Compound, Space group, Case, experiment, Method, Remark, Result
Si5GeN8, "Pm, No. 6", -1.6% biaxial strain in the (100) plane, -, GFN1-xTB (tight binding), -, computed lowest direct band-gap energy E_dir 4.256 eV
GaSb, Pa-3, -, GaSb (F-43m): formation enthalpy -41.8 kJ/mol (298 K), PBE+D3(BJ), doubtful: it includes the strain energy of another functional's geometry, formation energy -0.04 eV/atom
CuBS2, I-42d, -, -, DFT-PBEsol, -, electron band mass 0.44 m0
hcp K, -, -, -, DFT-PBE, -, minimum optical phonon frequency ω_min at the Γ point (imaginary modes negative) 29.72 cm⁻¹
Al8P7As, Cm, -, -, MACE-MPA-0+D3(BJ) (machine-learned potential), -, Θ_D (elastic) 496.9 K
4H-Cu, P63/mmc, -, "Cu (Fm-3m): shear modulus 46 GPa (99.90% pure); Cu (fcc, Fm-3m): Young's modulus 130 GPa (298 K)", GFN1-xTB (tight binding), -, shear modulus (VRH average) 18.51 GPa; VRH Young's modulus 51.19 GPa; C11 105.6 GPa; C12 63.79 GPa; C13 52.23 GPa; C33 107.0 GPa
ilmenite-type AgBiO3, -, +1.2% uniaxial strain along [0001], -, DFT (r2SCAN), -, "electronic density of states near the Fermi level (within about 0.2 eV) 0.619 states/eV per atom; energy difference ΔE with respect to the unstrained lattice 0.305 meV/atom; σ (uniaxial, tension positive) 0.619 GPa"
Heusler MnNi2Sb, -, -, -, rSCAN, -, computed band gap 0.00 eV